Computed values

Task: estimate the DD-PBE0 on HSE06 geometries result for Ge on Al's site next to Si on Al's site in wurtzite AlN (space group P63mc) (charge -1, spin 1/2, about Cs symmetry, nucleus: Al with 4 N at 1.87 to 1.90 Å, 5.12 Å from the atom with the most spin, mean of 2 alike) (remark: this charge is never the stable one; the isotropic part lacks core polarization).
Answer: ²⁷Al isotropic hyperfine coupling constant 17.8 MHz and b(²⁷Al) = (A<sub>∥</sub> − A<sub>iso</sub>)/2 1.10 MHz

Task: estimate the DD-PBE0 on HSE06 geometries result for the O<sub>i</sub>-Ge<sub>Al</sub> associate in α-Al<sub>2</sub>O<sub>3</sub> (space group R-3c, #167) (charge 0, spin 1/2, about C1 symmetry, nucleus: Al with 7 O at 1.87 to 2.12 Å, 2.01 Å from the atom with the most spin) (remark: this charge is never the stable one; the isotropic part lacks core polarization).
Answer: ²⁷Al isotropic hyperfine coupling constant -31.1 MHz and b(²⁷Al) = (A<sub>∥</sub> − A<sub>iso</sub>)/2 -0.68 MHz